{"compound": "V_In defect in the interface region of a-HfO2 on a-In2O3", "system": "within non-crystalline In2O3, 3.0 Å from interface no. 1", "method": "DFT-HSE06", "remark": "one site in one model; one charge is only metastable; the glass itself may hold the carrier; includes a wider rearrangement of the stack; this method missed its lab check", "transition level above valence band of amorphous In2O3 (-1/-2) [eV]": 2.82, "transition level above valence band of amorphous In2O3 (-1/-3) [eV]": 2.08}